Ni$_{2}$Al$_{3}$ (P$\bar{3}$m1, no. 164), Ni2Al3-type (D5₁₃), [0001] uniaxial-stress tension by r²SCAN -> shortest Ni–Al bond length at peak stress among bonds present in the unstrained crystal 2.38 Å, max. Ni-Al interatomic distance at max. stress (zero-strain neighbor list) 3.11 Å, shortest interatomic distance d(Al–Al) at the highest stress for pairs that were neighbours before straining 2.97 Å, longest Al–Al bond length at peak stress (bonds as defined in the unstrained crystal) 2.98 Å, shortest interatomic distance d(Ni–Ni) at the highest stress for pairs that were neighbours before straining 2.82 Å, longest Ni–Ni bond length at peak stress (bonds as defined in the unstrained crystal) 2.82 Å